Within r2SCAN, Li₅RhO₅ [C2/m] is found to have a shortest Li–O distance of 1.93 Å and a shortest Rh–O distance of 1.94 Å.

LaAs₅ [P2₁/m] was studied in r2SCAN, where its avg. Bader charge (La) equals 1.72 e and its avg. Bader charge (As) equals -0.34 e.

Within r2SCAN, B2 PuAs is found to have a density of states at the Fermi energy including spin-orbit interaction of 1.41 per eV per atom.

Na3Tl3PdBr8 [C2/m] was studied in r²SCAN+rVV10, where its shortest Pd–Br distance equals 2.46 Å, its shortest Na–Br distance equals 2.89 Å and its shortest Tl–Br distance equals 3.24 Å.

TlGaOS [Pca2₁] was studied in r²SCAN+rVV10 shifted to the HSE06 gap, where its refractive index for 589 nm light polarised parallel to the a-axis equals 2.74, its refractive index at 589 nm for light polarized along b equals 2.72 and its refractive index n_c at 589 nm equals 2.87.

NiRuIr₂ [P4/mmm] was studied in r2SCAN, where its shortest Ni–Ir distance equals 2.60 Å and its shortest Ru–Ir distance equals 2.67 Å.

Within r2SCAN, Y₂Ni₁₆Zn [R3m] is found to have an E_form of -0.2 eV atom⁻¹.

Ca₃Pt₉GeB₂ [P3̄m1] was studied in r2SCAN, where its density of states at the Fermi energy including spin-orbit interaction equals 0.28 per eV per atom.

Within r2SCAN, Ca₂Co₅C₄ [Fmmm] is found to have a Ca 3d partial density of states at the Fermi level per eV per Ca atom of 0.20, a Co 3d partial density of states at the Fermi level per eV per Co atom of 0.57 and a C 2p partial density of states at the Fermi level per eV per C atom of 0.22.

Rh2ZrIn [Fm-3m] was studied in r2SCAN, where its real part of the dielectric function at 633 nm equals 3.3 and its imaginary dielectric function ε_2(633 nm) equals 14.

Within r2SCAN, La2YAl2 [P4/mbm] is found to have a mean imaginary dielectric constant ε₂ due to interband transitions at wavelengths of 800 to 2500 nm of 40.

Within r²SCAN shifted to the HSE06 gap, Y₄Zr₃O₁₂ [P1̄] is found to have a RI at 589 nm (42° from the c axis) of 1.99, a n(589 nm) at 45° from the a axis of 2.02 and a refractive index at 589 nm in a direction 43° from the b axis of 2.04.